DFT results

zincblende zinc selenide (#216), substitutional Si impurity at the Se site (SiSe); r²SCAN (remark: this charge state isn't settled); distance between Si and its nearest neighbor Zn in the +1 charge state 2.35 angstrom; distance of the Si atom from the lattice site, charge +1 0.36 angstrom
zinc telluride (#216), substitutional Si impurity at the Zn site (SiZn); DD-RSH-CAM; distance between Si and its nearest neighbor Zn in the -2 charge state 2.45 angstrom; distance of the Si atom from the lattice site, charge -2 2.24 angstrom